First-principles data

When an In atom (with a share of the trapped electrons; neighbours O at 2.10, 2.23, 2.25, 2.36 and 2.44 Å; nearest metal In at 2.79 Å; 5.1 Å from the defect) at interstitial H (charge -1; as a hydroxyl; nearest metals Zn at 2.4 Å, Ga at 2.5 Å, Ga at 2.5 Å, In at 2.7 Å and Zn at 3.2 Å) in amorphous InGaZnO4 is calculated with HSE06 on r²SCAN geometries (remark: such values missed their lab check, which had only other elements; a learned potential made the glass; metals trap two of the electrons, and in HSE06 such forms are almost never as stable as charge +1; includes a lasting rearrangement of the glass), the quadrupole coupling C_Q of ¹¹⁵In is -305 MHz and the field-gradient asymmetry η is 0.78.